Formula	Space group	Theory	Result
half-Heusler RhTiSb	-	the RPA on a second structure type (on r2SCAN's orbitals)	relative energy of the ZrBeSi-type form by the RPA 242 meV per atom; absolute RPA energy difference from the ZrBeSi-type form 242 meV per atom
Nowotny–Juza lithium zinc arsenide	-	the RPA on a second structure type (on r2SCAN's orbitals)	relative energy of the ZrBeSi-type form by the RPA 129 meV per atom; absolute RPA energy difference from the ZrBeSi-type form 129 meV per atom
half-Heusler yttrium platinum antimonide	-	the RPA on a second structure type (on r2SCAN's orbitals)	relative energy of the ZrBeSi-type form by the RPA 147 meV per atom
ScRhSe	F-43m	the RPA on a second structure type (on r2SCAN's orbitals)	relative energy of the ZrBeSi-type form by the RPA 127 meV per atom
half-Heusler BiPdSc	F-43m	the RPA on a second structure type (on r2SCAN's orbitals)	relative energy of the ZrBeSi-type form by the RPA 259 meV per atom; absolute RPA energy difference from the ZrBeSi-type form 259 meV per atom
BiIrTh	F-43m	the RPA on a second structure type (on r2SCAN's orbitals)	relative energy of the ZrBeSi-type form by the RPA 352 meV per atom
half-Heusler IrZrAs	-	the RPA on a second structure type (on r2SCAN's orbitals)	relative energy of the ZrBeSi-type form by the RPA 231 meV per atom; absolute RPA energy difference from the ZrBeSi-type form 231 meV per atom
half-Heusler MgLiP	-	the RPA on a second structure type (on r2SCAN's orbitals)	relative energy of the ZrBeSi-type form by the RPA 186 meV per atom; absolute RPA energy difference from the ZrBeSi-type form 186 meV per atom